Formula  Space group  Theory  Volume [Å³ per atom]
Al2AsGaP2  P3m1, #156  PET-OMat-S (machine-learned potential)  21.7